Computed values

r2SCAN meta-GGA predicts that Pt (Fm-3m) (under (110)[1-10] shear, all other stress components relaxed) (remark: a lower, probably false magnetic state was set aside) has a bond length d of the most stretched Pt–Pt pair at a shear strain of 0% of 2.786 angstrom, a bond length d of the most stretched Pt–Pt pair at a shear strain of 1.4% of 2.796 angstrom and a bond length d of the most stretched Pt–Pt pair at a shear strain of 3.5% of 2.813 angstrom.